Calculated properties

TM predicts that CO2 (Fm-3m) (remark: doubtful: it includes the strain energy of another functional's geometry) has an energy difference ΔE with respect to the P42/mnm phase of 3491 meV atom⁻¹.

r²SCAN+rVV10 gives carbon diselenide (P42/mnm) (starting from the P41212 structure) an energy difference ΔE with respect to the P42/mnm phase of -8.21 meV atom⁻¹.